Simulation summary

[rev-vdW-DF2//r²SCAN+rVV10] Si(100)-2×1 with the dangling bond of every dimer atom saturated by one F, etch step (*Ge)(*Si)(*SiF)SiF + HF(g) → (*Ge)(*SiF)SiF2 + *SiH (HF breaking the Si-Si back bond; Ge in place of one of the site's Si neighbours), 1.18 nm² cell (remark: not checked against measurements): adsorption energy before reaction (negative if bound) = -0.36 eV, reaction energy (from the separated reactants to the product) = -0.70 eV
[rev-vdW-DF2//r²SCAN+rVV10] low-cristobalite SiO2(101) with 4.9 single silanol groups per square nanometre, reaction O-H* + B(OEt)3 → O-B(OEt)2* + EtOH (first ligand exchange), 1.63 nm² cell (remark: not checked against measurements): adsorption energy before reaction (negative if bound) = -0.96 eV, reaction energy (from the separated reactants to the separated products) = -0.30 eV, reaction energy (from the separated reactants to the separated products, at the best site found) = -0.45 eV, reaction energy (from the separated reactants to the adsorbed products, before desorption) = -0.84 eV, desorption energy of the gaseous product = 0.54 eV